DFT results

Formula & Space group & System & Functional & Calculated difference between the lowest direct and fundamental band gaps (E_dir − E_g) [eV] & m*_DOS,e (n side) [mₑ] \\
\hline
cubic Ge2 In6 O9 Pt1 & Fm-3m & donors: 10, acceptors: 10, bias: 0.3, permittivity: 8.38 & HSE06 with spin-orbit coupling & 0.08 & 0.78 \\